Simulation summary

Within GGA-PBEsol, GeSi5C2 (space group Amm2) is found to have a volume of 15 Å³/atom.
Zr2InN (space group P63/mmc) (+0.75% uniaxial strain along [0001]) was studied in GGA-PBEsol, where its volume equals 17 Å³/atom.
magnesium manganese mercury selenide (Mg3Mn2HgSe6) (space group P3m1) was studied in r²SCAN (remark: not the ground state), where its volume equals 27 Å³/atom.
Al4PAsSb2 (space group Pmm2) was studied in GGA-PBEsol, where its volume equals 25 Å³/atom.